An In atom (bonded to 5 O at 2.11 to 2.22 Å) in amorphous indium zinc oxide with an atomic In:Zn ratio of 5:1 (defect-free, melt-quenched sample 7) was studied in r2SCAN (remark: such values missed their lab check, which had only other elements; a learned potential made the glass), where its ¹¹⁵In nuclear quadrupole coupling constant (C_Q) equals 113 MHz and its electric-field-gradient (EFG) asymmetry η equals 0.85. Within LAK on r2SCAN geometries, an In atom (bonded to 6 O; 3.74 Å from the defect) at interstitial H (charge -1; as H on metal; nearest metals Ga at 1.7 Å, In at 1.9 Å, Ga at 3.0 Å, In at 3.2 Å and In at 3.4 Å) in amorphous indium gallium oxide with an atomic In:Ga ratio of 2:1 (remark: such values missed their lab check, which had only other elements; a learned potential made the glass; the structure isn't a minimum in HSE06; usually not the lowest form at this charge; the sign means little, as η is near 1) is found to have a ¹¹⁵In nuclear quadrupole coupling constant (C_Q) of -225 MHz.